Pb4SnSTe4 (I4/mmm), -0.8% uniaxial strain along [001] by HSE -> atomic volume 33 Å^3/atom
Pd₃S (Cmcm, #63), biaxially strained by -1% in the (010) plane by MACE-MPA-0 (machine-learned potential) -> E(ε) − E(0) 1.380 meV/atom, mean biaxial stress (tension positive) -1.407 GPa
MgHg₃STe₃ (R3m, #160), at the lattice parameters of MgCd₃STe₃ by TPSSh -> calculated Eg 0.0 eV
PbCd₄S₃Se₂ (Imm2, #44) by OFR2 -> calculated minimum direct energy gap 1.120 eV
NbV₂Se₄Te₂ (P3m1, #156), ↑↓↑↓ spin stacking of (112̄0) planes by rev-vdW-DF2 -> calculated Eg 0.0 eV
Sb4SSeTe4, sheet, +1% uniaxial strain along a shortest lattice vector by GGA-PBEsol (remark: doubtful) -> E_vac − E_CBM 4.2 eV
CsHfSb (P4/nmm, #129) by SevenNet-l3i5 (machine-learned potential) -> atomic volume 43 Å^3/atom
FeCoNi₄Zn₂C₂ (I4/mmm, #139) by r²SCAN -> calculated Eg 0.0 eV
Nb3Co4Ge4 (Immm), on the lattice of Hf3Co4Ge4 by r²SCAN -> bulk modulus B 163 GPa
BiSe2 (P-1), at 3 GPa by HSE06+D3(BJ) -> calculated Eg 0.7 eV
PdCoAuIn (Pmmm) by PET-OMat-S (machine-learned potential) -> lowest q = 0 optical phonon frequency ν_opt (minus sign if imaginary) 69.83 cm^-1
Pd₈Mn (I4/mmm, #139), ↑↓↑↓ spin stacking of (110) planes by r²SCAN -> electronic density of states near the Fermi level (within about 0.4 eV) 1.090 states/eV per atom, largest single-site spin moment (m_max) 4.126 μB